DFT results

| formula | symmetry | theory | n(0) | high-frequency dielectric constant ε<sub>∞</sub> | index of refraction at 589 nm | birefringence in the long-wavelength limit | birefringence at 589 nm | V-number |
|---|---|---|---|---|---|---|---|---|
| RbYP2O7 | P21/c | r²SCAN shifted to the HSE06 gap | 1.56 | 2.44 | 1.57 | 0.017 | 0.018 | 72 |